First-principles data

Calculations on Ba<sub>3</sub>TeO<sub>6</sub> in P2<sub>1</sub>/c with r2SCAN yield an average QTAIM atomic volume of Ba of 23.9 Å3, an average QTAIM atomic volume of Te of 8.6 Å3 and an average QTAIM atomic volume of O of 15.1 Å3.
With r²SCAN+rVV10, we obtain for the 121Sb Mössbauer parameters of AuBiSb in P2<sub>1</sub>3 an isomer shift (IS) at the Sb site relative to InSb of -1.78 mm/s, a quadrupolar coupling constant at the Sb nucleus of 1.69 mm/s, an antimony electric field gradient (V<sub>zz</sub>) of -3.86 ×10²¹ V/m² and an asymmetry parameter of the electric field gradient at Sb of 0.00.
Calculations on SrY<sub>2</sub>InO in P4/mmm with r2SCAN yield a real dielectric function ε<sub>1</sub>(633 nm) of -4.0 and an ε<sub>2</sub> at 633 nm of 21.
With r2SCAN, we obtain for Sr<sub>2</sub>CaMoO<sub>6</sub> in Fm-3m a shear elastic modulus of 49.8 GPa, a modulus of elasticity of 132 GPa, a Poisson's coefficient ν of 0.33, a calculated density of 4.82 g/cm3, a B of 127 GPa and a universal anisotropy index A^U of 2.2.
With r²SCAN+U shifted to the HSE06 gap, we obtain for CuCr<sub>2</sub>PaO<sub>8</sub> in I-4m2 a n<sub>∞</sub> of 2.67, a high-frequency dielectric constant of 7.13, a n(589 nm) of 3.46, a birefringence in the long-wavelength limit of 0.053, a Δn at 589 nm of 0.492 and a direct absorption edge (α = 1 μm⁻¹) of 1.64 eV.
With r2SCAN, we obtain for Ti<sub>3</sub>MnAl<sub>3</sub>Ge<sub>2</sub> in P-62m a g(E<sub>F</sub>) of 0.34 per eV per atom.
With r2SCAN, we obtain for Ca<sub>2</sub>Au<sub>3</sub>Sn in Pmm2 an ε<sub>2</sub>^inter(3 eV) of 9.0 and an ε<sub>2</sub>^inter(5 eV) of 6.1.
Calculations on Ti<sub>2</sub>Nb<sub>3</sub>Ge<sub>3</sub> in Cmcm with r2SCAN yield a Ti-3d N(E<sub>F</sub>) per eV per Ti atom of 1.11, a Nb-4d N(E<sub>F</sub>) per eV per Nb atom of 0.97, a Ge-4s N(E<sub>F</sub>) per eV per Ge atom of 0.027 and a Ge-4p N(E<sub>F</sub>) per eV per Ge atom of 0.12.